[PBE0@PBE] sinoite (Si2N2O), (110) slab, film thickness 4.7 Å: calculated band gap = 5.60 eV
[PBE0] ZnSnAsP [Cc, No. 9]: calculated band gap = 1.75 eV